DFT-LDA run on Al3AgZr4 in I4/mmm finished: volume = 18.4 Å³ per atom
r2SCAN meta-GGA run on magnesium selenate (MgSeO4) in I-4, -1.5% biaxial strain in the (001) plane finished: volume = 18.3 Å³ per atom
DFT-LDA run on InRhIrTi in I-4m2 finished: volume = 15.0 Å³ per atom
AM05 run on SrAu2GeS2Se2 in C2 finished: volume = 25.8 Å³ per atom